DFT results

Formula; Space group; Case; Method; Result
1T-SnSe2; P-3m1; sheet, 5 layers; PBE+D3(BJ); "average nearest-neighbor distance 2.731 Å; thickness d from the bottommost to the topmost atom 27.29 Å; mean interlayer distance 6.024 Å"
D019 Ti3Sn(0001) slab; No. 194; 7.0 Å film; GGA-PBEsol; "average nearest-neighbor distance 2.836 Å; height difference between the highest and lowest nuclei in the film 5.187 Å; shortest interatomic distance 2.814 Å"
tungsten mononitride(10-10) slab; No. 186; 7.5 Å film; LDA; "average nearest-neighbor distance 1.955 Å; height difference between the highest and lowest nuclei in the film 5.854 Å; shortest interatomic distance 1.901 Å"
Ag-Cu-Al compound AgCuAl3; No. 156; (11-20) surface, 8.4 Å film; GGA-PBEsol; "average nearest-neighbor distance 2.524 Å; height difference between the highest and lowest nuclei in the film 6.709 Å; shortest interatomic distance 2.445 Å"
GaAlP2; P3m1; (11-20) surface, 5.8 Å film; r²SCAN; "average nearest-neighbor distance 2.324 Å; height difference between the highest and lowest nuclei in the film 4.191 Å; shortest interatomic distance 2.292 Å"
hafnium cobalt palladium germanide (Hf3CoPd2Ge3); No. 38; (010) surface, 17.7 Å film; GGA-PBE; "average nearest-neighbor distance 2.586 Å; height difference between the highest and lowest nuclei in the film 16.15 Å; shortest interatomic distance 2.420 Å"
SbGaSe2Te; No. 160; sheet, 2 layers; PBE+D3(BJ); "average nearest-neighbor distance 2.763 Å; thickness d from the bottommost to the topmost atom 16.08 Å; mean interlayer distance 9.464 Å"
InGa2As3; P3m1; (11-20) surface, 8.3 Å film; GGA-PBE; "average nearest-neighbor distance 2.511 Å; height difference between the highest and lowest nuclei in the film 7.161 Å; shortest interatomic distance 2.471 Å"
Ga2AlAs3; P3m1; (11-20) surface, 6.0 Å film; GGA-PBEsol; "average nearest-neighbor distance 2.454 Å; height difference between the highest and lowest nuclei in the film 4.512 Å; shortest interatomic distance 2.438 Å"
TiZrCN; P4/mmm; (110) surface, 9.0 Å film; r²SCAN; "average nearest-neighbor distance 2.147 Å; height difference between the highest and lowest nuclei in the film 6.866 Å; shortest interatomic distance 2.006 Å"
tungsten molybdenum telluride (WMoTe4); No. 6; sheet, 1 layer; PBE+D3(BJ); "average nearest-neighbor distance 2.735 Å; thickness d from the bottommost to the topmost atom 4.160 Å; cell parameter a 3.425 Å; unit-cell parameter b 6.273 Å"
alpha-quartz germania(0001) slab; No. 152; 5.6 Å film; LDA; "average nearest-neighbor distance 1.688 Å; height difference between the highest and lowest nuclei in the film 4.522 Å; shortest interatomic distance 1.623 Å"
Heusler MnNi2Ge; Fm-3m; (110) surface, 8.1 Å film; GGA-PBEsol; "average nearest-neighbor distance 2.434 Å; height difference between the highest and lowest nuclei in the film 6.367 Å; shortest interatomic distance 2.391 Å"
Pd-Au compound PdAu2; No. 139; (001) surface, 6.0 Å film; GGA-PBE; "average nearest-neighbor distance 2.827 Å; height difference between the highest and lowest nuclei in the film 3.838 Å; shortest interatomic distance 2.827 Å"
hcp Hf; P63/mmc; (10-10) surface, 5.5 Å film; r²SCAN; "average nearest-neighbor distance 3.009 Å; height difference between the highest and lowest nuclei in the film 3.401 Å; shortest interatomic distance 3.009 Å"
Mg-Li-Sn compound MgLiSn; No. 216; (110) surface, 6.7 Å film; GGA-PBEsol; "average nearest-neighbor distance 2.724 Å; height difference between the highest and lowest nuclei in the film 6.276 Å; shortest interatomic distance 2.599 Å"